Calculated properties

Task: estimate the EAM (force field) result for TiAg2 (space group P6/mmm).
Answer: lowest optical phonon at the zone centre (negative if imaginary) -31.32 cm⁻¹

Q: What does HSE06 give for CuP (space group Cmcm, no. 63) (same cell size and shape as RuP)?
A: The density of states within about 0.2 eV of the Fermi level is 0.324 states/eV per atom.

Q: What does rSCAN give for delta′-dititanium nitride (biaxial ε_∥ = -1%, (001) plane)?
A: The density of states within about 0.2 eV of the Fermi level is 0.401 states/eV per atom.

Q: What does r²SCAN give for GeS2Se6Sn3 (space group P3m1, no. 156)?
A: The hole mass (harmonic mean over directions) is 0.568 m_e.

Task: estimate the r²SCAN result for infinite-layer LaNiO2 (biaxial ε_∥ = -2%, (100) plane) (remark: doubtful; without LO-TO splitting).
Answer: top optical phonon 611 cm-1

Q: What does LDA give for AuCu3Sn2 (space group P-3m1, no. 164)?
A: The energy of formation is 0.1 eV/atom.

Task: estimate the PBEsol result for KNaNb2O6 (KNN) (space group Pm, no. 6) (biaxial ε_∥ = -2.25%, (001) plane) (remark: without LO-TO splitting).
Answer: top optical phonon 869 cm-1

Q: What does OFR2 give for Au2MgMnN2Pt4 (space group I4/mmm, no. 139) (remark: not the ground state)?
A: The density of states within about 0.2 eV of the Fermi level is 0.372 states/eV per atom, the spin polarisation near the Fermi level is -2.86 % and the largest spin moment on one atom is 3.457 μB.

Q: What does LDA give for ZrPd2In (space group Fm-3m)?
A: The density of states within about 0.2 eV of the Fermi level is 0.648 states/eV per atom and the mean Fermi velocity is 4.156 10⁵ m/s.

Q: What does HSE06+D3 give for hydrogen bromide phase III (under 1.5 GPa pressure)?
A: The calculated band gap is 6.0 eV.

Q: What does PET-OMat-S (machine-learned potential) give for AlIr3Ti2 (space group P4/mmm, no. 123)?
A: The bulk modulus is 220 GPa.

Task: estimate the HSE06 result for L10 NiPd.
Answer: density of states within about 0.2 eV of the Fermi level 0.377 states/eV per atom, spin polarisation near the Fermi level -53.63 % and largest spin moment on one atom 1.323 μB

Q: What does PBEsol give for GeS2SiY4 (space group I-4m2, no. 119)?
A: The elastic constant C44 is 34.07 GPa, the Poisson's ratio (Hill average) is 0.238, the longitudinal speed of sound in a polycrystal is 5.614 km/s, the transverse speed of sound in a polycrystal is 3.293 km/s and the elastic Debye temperature is 385.8 K.

Q: What does PBEsol give for CoCuNi (space group I4mm, no. 107)?
A: The bulk modulus is 208 GPa.

Task: estimate the HSE06 result for AsGa3P2 (space group I-4m2, no. 119) (same cell size and shape as Al3P2As).
Answer: calculated smallest direct gap 2.166 eV

Q: What does HSE06 give for Ge2HfNbTaZr (space group C2/c, no. 15)?
A: The calculated band gap is 0.0 eV.